[r2SCAN+U] MnAsO4 (P21/c, #14): N_V (300 K) = 1.7e+20 cm⁻³, splitting between the top valence band and the next same-spin band = 0.00 eV, energy distance to the opposite-spin VBM = 0.96 eV